Calculated properties

r2SCAN+rVV10 predicts that SiH₂Cl₂(ads) on clean Ru(0001) (coverage 0.99 per nm², reacted: split into SiCl2 (on Ru) and 2 × H (on Ru), 2 Si-H bonds opened) has a length of the shortest adsorbate-to-surface Si-Ru bond of 2.32 Å, a length of the shortest adsorbate-to-surface Cl-Ru bond of 2.52 Å and a length of the shortest adsorbate-to-surface H-Ru bond of 1.79 Å.
DFT-HSE06 gives B-site Pd in hexagonal BN (remark: less sure for a partly filled d or f shell; the host's gap may be too narrow) a donor level (+/0) above Ev of 1.36 eV, a donor level (+/0) below Ec of 4.15 eV, an acceptor level (0/−) above Ev of 2.90 eV, an acceptor level (0/−) below Ec of 2.61 eV, a double acceptor level (−/2−) above Ev of 4.26 eV and a double acceptor level (−/2−) below Ec of 1.26 eV.
r2SCAN molecular dynamics gives the recoil ejection of Br from the surface of clean Si(100)-p(2×2) buckled-dimer surface after addition of 3.4 HBr per nm² (kick along the outward normal to the Br atom, which has 1 Br-Si bond to the surface and is outermost, 1.18 nm² cell at 0 K, one trajectory after a recoil of 5.01 eV) a height gained by the bromine atom after 16.19 fs of 0.54 Å, a height gained by the bromine atom after 33.79 fs of 1.06 Å, a height gained by the bromine atom after 53.59 fs of 1.54 Å, a height gained by the bromine atom after 77.79 fs of 2.01 Å and a height gained by the bromine atom after 110.79 fs of 2.50 Å.
DFT-r2SCAN gives a free-standing 2.96 nm thick (110) film of Al (Fm-3m) (21 atomic layers, 300 K, current along [1-10], by projection on atomic spheres) a fraction of the ballistic conductance carried by layer 1 from the top of 5.3 %, a fraction of the ballistic conductance carried by layer 2 from the top of 4.8 %, a fraction of the ballistic conductance carried by layer 3 from the top of 4.6 %, a fraction of the ballistic conductance carried by layer 4 from the top of 4.7 %, a fraction of the ballistic conductance carried by layer 5 from the top of 4.8 % and a fraction of the ballistic conductance carried by layer 6 from the top of 4.6 %.
DFT-HSE06 gives a Si vacancy near the SiO₂/4H-SiC interface, with SiO₂ on both polar faces (3.2 Å into the 4H-SiC from interface 1, the Si face, (0001), of 4H-SiC against SiO2, at a site bonded to 4 C) (remark: one site in one model) a spin-only total magnetic moment of the supercell, charge state -1 of 3 μB, a smallest C-C interatomic distance across the vacant site (charge state -1) of 3.34 Å and a largest Hirshfeld atomic magnetic moment, on C, in charge state -1 of 0.50 μB.
harmonic transition-state theory on optB88-vdW//rev-vdW-DF2 predicts that the formation of 2 iodine adatoms from adsorbed I2 on silicon-terminated PtSi(011) in the b < a < c cell setting (remark: the same calculation in rev-vdW-DF2 missed its lab check on barriers; no saddle, as the path falls straight to the products; a reactant or product has no intact minimum) has a base-10 logarithm of the per-site reverse rate constant in s⁻¹ at 300 °C and unit coverages of 5.5.
rev-vdW-DF2//r2SCAN+rVV10 gives the reaction O-H* + SiH2(NEt2)2 → O-SiH(NEt2)2* + H2 (first ligand exchange) on amorphous SiO₂ surface with 4.1 OH groups per square nanometer (1.45 nm² cell) (remark: not checked against measurements; one patch of a glass that a learned potential made) a pre-reaction adsorption energy (negative = energetically favorable) of -1.18 eV, an energy of the separated products relative to the separated reactants of -1.92 eV, a net energy change from isolated reactants to isolated products at the most favorable site examined of -1.98 eV, a relative energy of the adsorbed product state before desorption (separated reactants = 0) of -1.98 eV and a desorption energy of the gaseous byproduct of 0.07 eV.
r2SCAN+rVV10 predicts that the reaction Hf(NMe2)4 → C8H23HfN4* + H* (by C-H scission; Hf(NMe2)4 = tetrakis(dimethylamido)hafnium) at a full inhibitor layer of 1,3-dimethylimidazol-2-ylidene (bound by IMe → C5H7N2* + ½ H2; 3.4 per nm²) on Cu(111) (clean surface) (1.48 nm² cell) (remark: not checked against measurements; a product has no bond to the surface, and might desorb; the inhibitors move aside, over an unknown barrier) has a reaction energy before product desorption, relative to the separated reactants of 0.41 eV.
DFT-PBEsol predicts that GaN (wurtzite, P6_3mc) ((0001) film at -3% biaxial strain, lowest unconstrained path found for polarization reversal in 48 formula units) (remark: not checked against measurements) has a switching barrier Eb of 139.1 meV per formula unit.
LAK with a full core hole on r2SCAN geometries predicts that an O atom (of a hydroxyl; neighbours Zn at 2.05 Å (which has 4 O), In at 2.10 Å (5 O), Zn at 2.10 Å (4 O); H at 1.042 Å; 1.04 Å from the defect) at interstitial H (charge +1; as a hydroxyl; nearest metals Zn at 2.5 Å, In at 2.6 Å, Ga at 2.6 Å, Zn at 2.6 Å and Zn at 2.8 Å) in InGaZnO₄ (amorphous, low density, 4.75 g/cm³) (remark: such values missed their lab check; a learned potential made the glass; includes a lasting rearrangement of the glass) has an O K-edge NEXAFS onset shift referenced to the same atom without the defect of 1.22 eV and a centre-of-gravity shift of the O K-edge absorption spectrum with respect to the same atom in the defect-free cell of 1.21 eV.
ωB97X-D3(BJ) gives gaseous Mo(MeCp)(NO) (name: (methylcyclopentadienyl)(nitrosyl)molybdenum) (remark: a ground state's spin is unsure) a zero-point energy of 3.271 eV.
LC-ωPBE-D3(BJ)/SMD//B3LYP-D4 gives the breaking of the silicon–silicon bond in Si(SiH₃)₂(OH)-SiH₃ (a molecular model of silicon) by the F⁻ anion with the NH₄⁺ cation in water (3 further explicit waters, etchant at 1 mol/L, its parts already together, associative path) (remark: this method missed its lab check) a Gibbs free energy of the reactant complex relative to the separated reactants at 25 °C of 20.1 kJ/mol, a Gibbs free energy of the first transition state (Si-F bond formation) relative to the separated reactants at 25 °C of 57.3 kJ/mol, a free energy of intermediate 1 (adduct) at 25 °C with respect to the separated reactants of 40.7 kJ/mol, a ΔG of the second intermediate vs. separated reactants (bond broken, new group bound to the center, 25 °C) of 87.9 kJ/mol and a free energy of the product complex with respect to the isolated reactants at 25 °C of -50.4 kJ/mol.
rev-vdW-DF2 predicts that the reaction Ni(iPr-amd)2* → Ni(CH3CH(CH3)NC(CH2)NCH(CH3)CH3)(iPr-amd)* + H* on Ni/Si-terminated NiSi(111) (iPr-amd: N,N'-diisopropylacetamidinate) (remark: this method puts whole depositions too far uphill) has a reaction energy with each species adsorbed separately of -1.17 eV.
transition-state theory on CCSD(T)//PBE0-D3(BJ) predicts that the gas-phase reaction AsEt3 + HF → AsEt2F + C2H6 (remark: not checked against measurements; the barrier from the reactants' complex may be much higher) has a log10 of the rate per molecule in s⁻¹ at a co-reactant partial pressure of 100 Pa and 200 °C of -21.0, a log10 of the rate per molecule in s⁻¹ at a co-reactant partial pressure of 100 Pa and 300 °C of -16.8 and a log10 of the rate per molecule in s⁻¹ at a co-reactant partial pressure of 100 Pa and 400 °C of -13.8.
optB88-vdW//rev-vdW-DF2 gives the (110) surface of CuAl (C2/m) (outer planes as cut: Al/Cu/Al/Cu at depths of 0.0/0.5/0.8/1.0 Å, axes: 12.1 × 4.1 × 6.9 Å) (remark: not checked against measurements) an electron work function of 4.63 eV.
RPBE-D3//r2SCAN+rVV10 gives AlCl₃ on the bare (110) surface of rutile SnO₂ (coverage 0.78 per nm², intact) (remark: not checked against measurements; partly dissociated, with a bond stretched by over 18%; depends on the slab's thickness) an adsorption energy referenced to half a gas-phase Al₂Cl₆ molecule of -2.11 eV.
PBE0-D3(BJ)//ωB97X-D3(BJ) predicts that the ionizing collision of an electron with a free Si₃Cl₈ molecule producing SiCl₃SiCl₂SiCl₂ + Cl⁺ + 2e (parent molecule: octachlorotrisilane) (remark: not checked against measurements) has a thermochemical onset at 0 K of 17.42 eV.
r2SCAN+rVV10//rev-vdW-DF2 gives the surface reaction CH₃NH₂_ads → CH₂NH₂_ads + H_ads on single-crystal Ni(111) (remark: the same calculation in rev-vdW-DF2 missed its lab check) an activation energy (Ea) relative to the adsorbed reactant state of 0.91 eV and an ETS − E(gas-phase reactant) of -0.33 eV.
ωB97M-V//ωB97X-D3(BJ) predicts that gaseous MoCl4(NEtMe) (name: tetrachloro(ethylmethylamido)molybdenum) has an energy change of the anion on relaxation from the neutral geometry of -0.71 eV.
rev-vdW-DF2 gives the band of the antisymmetric N-H stretch of weakly hydrogen-bonded NH2 bonded to Si (the lower in wavenumber of 2 such; one mode per cell) at the reacting site after the step Mo(CO)6 → Mo(CO)5* + CO on β-Si₃N₄(0001) (NH₂: 6.0 nm⁻², NH: 6.0 nm⁻²) (1.5 nm² cell) (remark: the product may have lower forms) an average interatomic distance in the bonds that stretch of 1.021 Å.
RPBE//r2SCAN+rVV10 gives the reaction Mo(cht)(CO)3 → Mo(cht)(CO)2* + CO* (Mo(cht)(CO)3 = tricarbonyl(cycloheptatriene)molybdenum) on bare W(110) (1.13 nm² cell) (remark: not checked against measurements) a reaction energy from the separated reactants to the adsorbed products, with the surface annealed of -3.26 eV.
HISS gives a near-interface N dangling bond back-bonded to two Si for Si₃N₄ on Si(001) (0.1 Å into the amorphous Si3N4 from interface 1, total charge 0, reaction: N• + H2 → N-H + H) (remark: one path at one site in one model; the released atom ends up bonded, not free; a carrier stays in the bands, so the reacting atoms have another charge; not checked against measurements) an energy barrier from the initial state to the transition state of 0.74 eV, a backward barrier of 1.56 eV and an energy of the final state relative to the initial state of -0.82 eV.
DFT-PBEsol predicts that off-center O on the Cu site in Al₃Cu₂ (P-3m1, #164) (remark: not checked against measurements) has a formation energy relative to the most stable O site in the extreme Cu-rich limit, where a native defect has zero formation energy of 0.00 eV, a formation energy relative to the most stable O site in the extreme Al-rich limit, where a native defect has zero formation energy of 0.00 eV and a defect formation energy relative to the lowest-energy O site, with chemical potentials halfway between their extremes of 0.00 eV.
RPBE//rev-vdW-DF2 predicts that BF₃* on Mo(110) (remark: the same calculation in rev-vdW-DF2 missed its lab check) has an E_ads (negative if bound) of 0.05 eV and a reaction energy to form it from the gases HF, BH₃ and H₂ of -3.74 eV.
HSE06 on r2SCAN geometries predicts that an O atom (bonded to 1 In and 3 Zn; 3.10 Å from the defect) at interstitial H (charge -1; as a hydroxyl; nearest metals Zn at 2.4 Å, Zn at 2.6 Å, Zn at 2.7 Å, Zn at 2.7 Å and Zn at 2.9 Å) in amorphous In-Zn oxide (In:Zn = 1:1) (remark: such values missed their lab check; a learned potential made the glass; it may ionize in a larger cell; metals trap two of the electrons, and in HSE06 such forms are almost never as stable as charge +1; includes a lasting rearrangement of the glass) has a ¹⁷O quadrupolar coupling constant C_Q of -1.62 MHz.
r2SCAN+rVV10 predicts that HfCp(NMe2)3 adsorbed on bare cubic TaN(100), distorted (coverage 0.65 per nm², intact) (remark: the thin slab distorts; the surface is metastable, as it has a lower form; a bond of the surface opens) has a length of the shortest adsorbate-to-surface N-Ta bond of 2.21 Å, a length of the shortest adsorbate-to-surface Hf-N bond of 2.06 Å, a largest Δd(Hf-N) on adsorption of 0.360 Å, a largest Δd(Hf-C) on adsorption of 0.148 Å and a largest Δd(C-N) on adsorption of 0.024 Å.
HSE06-D3(BJ)//r2SCAN+rVV10 gives the reaction Ge (adatom) + Si (top layer) → Ge (top layer) + Si (adatom) (an adatom's exchange into the top layer) on Si₀.₇₅Ge₀.₂₅ (001) 2x1, clean, fully strained to Si, in-plane strain −1.0% (2.36 nm² cell) (remark: not checked against measurements; one random arrangement of the alloy) a ΔE_rxn of 0.27 eV.
DFT-HSE06 gives Y on Pb's site in tetragonal PbTiO3 (P4mm) (with the pure elements as reservoirs) (remark: a hybrid suits this metal reservoir poorly; not checked against measurements) a defect formation energy at mid-gap of -6.29 eV, an equilibrium charge state for a mid-gap Fermi level of 1 e, an energy of formation for net charge +1 with the electron chemical potential at the VBM of -7.86 eV and an energy of formation for net charge 0 with the electron chemical potential at the VBM of -5.02 eV.
rev-vdW-DF2 gives CH₃CCH/Mo₃Si(110) (Si-terminated) (remark: this method missed its lab check on binding energies) an adsorption free energy in the harmonic approximation at 200 °C and 10 Pa of -0.90 eV, an adsorption free energy in the harmonic approximation at 300 °C and 10 Pa of -0.63 eV and an adsorption free energy in the harmonic approximation at 400 °C and 10 Pa of -0.37 eV.
r2SCAN+rVV10 on rescaled rev-vdW-DF2 geometries predicts that a single B-for-Rh substitution 4.3 Å under the mixed Al–Rh termination of RhAl(110) (remark: the same calculation in rev-vdW-DF2 missed its lab check on pure metals) has a formation energy of substitutional B at the Rh site relative to BH₃(g) − 3/2 H₂(g) and Rh(s) of 3.83 eV.
DFT-HSE06 gives rutile IrO₂ (remark: not checked against measurements; this method has a lower state, which isn't used) a ballistic-limit conductance per cross-sectional area, current crossing the (001) plane of 0.485 ×10¹⁵ S/m², a ballistic-limit conductance per cross-sectional area, current crossing the (100) plane of 0.688 ×10¹⁵ S/m², a ballistic-limit conductance per cross-sectional area, current crossing the (110) plane of 0.653 ×10¹⁵ S/m², a ballistic-limit conductance per cross-sectional area, current crossing the (101) plane of 0.555 ×10¹⁵ S/m², a ballistic-limit conductance per cross-sectional area, current crossing the (111) plane of 0.594 ×10¹⁵ S/m² and an average Sharvin conductance per unit area over all plane orientations of 0.618 ×10¹⁵ S/m².
rev-vdW-DF2 gives CsCl-type RuSi a formation energy of -0.58 eV per atom. As measured, RuSi (phase not stated) has a formation enthalpy of -67 kJ/mol (298 K).